Task: estimate the ωB97X-D3(BJ) result for gaseous CrCp(CO)(NO) (name: carbonyl(cyclopentadienyl)(nitrosyl)chromium).
Answer: smallest chromium–carbon internuclear separation (central atom to ligand) 1.981 Å, longest centre–ligand distance r_max(Cr–C) 2.265 Å, Cr–N separation 1.739 Å, θ(C-Cr-Cp) 134 °, C–Cr–N angle 89 ° and Cp–Cr–N bond angle 136 °

Task: estimate the ωB97X-D3(BJ) result for gaseous Cr(CO)5(CNMe) (name: pentacarbonyl(methyl isocyanide)chromium).
Answer: smallest chromium–carbon internuclear separation (central atom to ligand) 1.886 Å, longest centre–ligand distance r_max(Cr–C) 1.978 Å, smallest carbon–chromium–carbon angle 89 ° and largest angle subtended at Cr by two C atoms 180 °